Computed values

* tetragonal Ni₂CuAl₃ in P4mm, neutral Ni-on-Cu antisite, 24-atom cell, chemical potentials of the pure elements: DFT-r2SCAN (remark: doubtful: it includes the strain energy of another functional's geometry) E_form -0.3 eV
* orthorhombic Li₂AgAuO₂ in Fmmm, neutral vacant Au site, 36-atom cell, chemical potentials of the pure elements: DFT-PBEsol E_form 0.9 eV
* tetragonal Ba₂ScTaO₆ in P4/mmm, neutral vacant O site (next to 1 Sc and 1 Ta), 30-atom cell, chemical potentials of the pure elements: DFT-PBEsol E_form 6.1 eV
* trigonal Ta₆CN₂ in P312, neutral vacant N site (site 2 of 2), 27-atom cell, chemical potentials of the pure elements: PET-OMat-S (machine-learned potential) E_form 3.5 eV